{"formula": "Si4Ta3Zr2", "sg": "#14", "xc": "rMS-RPBEl", "DOS near EF (about ±0.4 eV) [states/eV per atom]": 0.344}